Simulation summary

We ran vdW-DF-C09 on Pb7C3Ge4 (space group R3m) and found that its average DOS within approximately ±0.4 eV of the Fermi level is 0.232 states/eV per atom.

We ran rSCAN on Sn5Si9 (space group R3m) (on the lattice of Ge5Si9) and found that its average DOS within approximately ±0.4 eV of the Fermi level is 0.088 states/eV per atom.

We ran DFT (PBEsol) on IrCo3 (space group P-6m2) and found that its average DOS within approximately ±0.4 eV of the Fermi level is 1.062 states/eV per atom and its maximum spin magnetic moment on a single atom is 1.644 μB.

When Co2Ni3CuAl6 (space group Cm) is calculated with r2SCAN+rVV10, the average DOS within approximately ±0.4 eV of the Fermi level is 0.499 states/eV per atom.

We ran DFT (r2SCAN) on AlBP2 (space group P-6m2) (remark: doubtful: the cell's symmetry or starting geometry may have kept it from a lower structure) and found that its average DOS within approximately ±0.4 eV of the Fermi level is 0.289 states/eV per atom.

When RuFe2Pt (space group P4/mmm) (+1% biaxial strain in the (001) plane) is calculated with DFT (r2SCAN), the average DOS within approximately ±0.4 eV of the Fermi level is 0.666 states/eV per atom and the maximum spin magnetic moment on a single atom is 3.122 μB.

We ran LAK on CrNbVN3 (space group P-62m) and found that its average DOS within approximately ±0.4 eV of the Fermi level is 0.213 states/eV per atom, its spin polarization near the Fermi level is 20.01 % and its maximum spin magnetic moment on a single atom is 1.669 μB.

We ran WC on WTiNb2O8 (space group Pm) (-1% uniaxial strain along [001]) and found that its average DOS within approximately ±0.4 eV of the Fermi level is 0.474 states/eV per atom.

When PtPd (space group Fd-3m) is calculated with WC (remark: doubtful), the average DOS within approximately ±0.4 eV of the Fermi level is 1.595 states/eV per atom.

We ran DFT (LDA) on ordered MoReS0.5Se3.5 (space group P3m1) (at 4 GPa) and found that its average DOS within approximately ±0.4 eV of the Fermi level is 0.551 states/eV per atom.

We ran DFT (r2SCAN) on Hf2Zr2Se5Te3 (space group Pm) (+2.4% biaxial strain in the (100) plane) and found that its average DOS within approximately ±0.4 eV of the Fermi level is 0.132 states/eV per atom.

We ran DFT (PBE) on CrMoN2 (space group P-3m1) (P-3m1 order with 62% unlike pairs) (remark: doubtful: the cells may differ in a second way, such as a distortion that only some of them made, so their differences needn't come from the stated change) and found that its average DOS within approximately ±0.4 eV of the Fermi level is 0.634 states/eV per atom and its total-energy difference E − E(ordered Cc) is 1.832 meV/atom.